Calculated properties

Formula; Symmetry; System; Method; Result
Cu2BeGeSe4; I-4; -; HSE06+D3; mean atomic volume 20 A^3/atom
Y-Sc-Zn compound YScZn; P4/nmm; -; r2SCAN; bulk modulus B 61 GPa
nickel tin selenide NiSnSe; P213; -; r2SCAN; magnetic moment per atom 0.0 Bohr magnetons per atom
Y3Co4; Immm; -; r2SCAN; "largest atomic magnetic moment 1.55 μ_B; saturation magnetization 0.00 T; abs(P(E_F)) 0.00 %; magnetic energy difference ΔE = E_other − E_FM (lowest-energy other order) -49 meV per magnetic atom"
ilmenite-type MgGeO3; R-3; -; HSE06 (on a learned potential's structures, which DFT didn't relax again where its forces were small, with any size correction from that potential's own relaxations, and in HSE06's lattice); copper interstitial migration energy along the most favorable pathway (HSE06) 0.922 eV
lanthanum gallium phosphide La2GaP; Cmcm; -; r2SCAN; mean atomic volume 29 A^3/atom
lanthanum manganese silicide LaMnSi2; Cmcm; (061) face; r2SCAN; work function Φ 3.6 eV
hafnium zirconium nitride Hf5ZrN6; C2/m; Ir as a dilute alloying solute; r2SCAN; "Zr-site substitutional solution enthalpy of Ir 2.48 eV; enthalpy of solution of Ir substituting for Zr at the solubility limit 2.92 eV; misfit volume of substitutional iridium on the zirconium sublattice 5.3 Å3"
pyrochlore Y2Ir2O7; -; -; r2SCAN; "largest atomic magnetic moment 0.50 μ_B; saturation magnetization 0.18 T; abs(P(E_F)) 88 %; magnetic energy difference ΔE = E_other − E_FM (lowest-energy other order) 7 meV per magnetic atom"
neodymium tantalum oxide NdTa3O9; P21/m; -; r2SCAN; surface V_O formation energy 5.60 eV
Y5Ge3N; P63/mcm; -; r2SCAN+rVV10; "D_calc 5.77 g/cm^3; energy above the convex hull of competing phases 16 meV/atom; cohesive energy per atom 5.54 eV/atom; density of states at the Fermi energy 0.10 per eV per atom"
Y2Tc3Si4; P21/c; -; r2SCAN; magnetic moment per atom 0.0 Bohr magnetons per atom
BiGeTe3; P-31m; -; HSE06+D3; "calculated direct band gap 0.43 eV; calculated band gap including spin-orbit coupling 0.24 eV; D_calc 7.04 g/cm^3; energy above the convex hull of competing phases -5 meV/atom"
strontium calcium uranium oxide Sr2CaUO6; P21/c; -; HSE06; calculated E_g 4.1 eV
actinium oxide Ac2O3; P-3m1; -; r2SCAN; ΔH_f -3.6 eV/atom
Lu-Fe-Al compound Lu2FeAl3; R-3m; -; r2SCAN; "rms electron velocity at the Fermi level 4.42 10⁵ m/s; plasma frequency for light polarized along a 4.22 eV; intraband plasma frequency for b-axis polarisation 4.22 eV; c-axis plasma energy ħω_p 4.57 eV"
potassium gold selenide K3AuSe2; R-3c; -; r2SCAN+rVV10; "D_calc 3.85 g/cm^3; energy above the convex hull of competing phases -48 meV/atom; cohesive energy per atom 3.09 eV/atom"
La2Zn7Al; P-4m2; -; r2SCAN; magnetic moment per atom 0.0 Bohr magnetons per atom
ZrTe4; P4/mcc; (110) surface; r2SCAN; work function Φ 4.6 eV
InSb15Br48(11-1) surface; Cm; -; r2SCAN+rVV10; surface energy σ 0.2 J m⁻²
SrNi2Ge; P63/mmc; -; r2SCAN+rVV10; magnetic moment per atom 0.0 Bohr magnetons per atom
FeCrTeO6; P42nm; -; r2SCAN+rVV10; "D_calc 5.82 g/cm^3; energy above the convex hull of competing phases 1 meV/atom; cohesive energy per atom 4.86 eV/atom"
ordered ZnTe0.25Se0.75(11-20) surface; R3m; -; r2SCAN+rVV10; surface energy σ 0.5 J m⁻²
WCd7Zn8Sn16Sb32; P-4; -; r2SCANh; calculated E_g 0.4 eV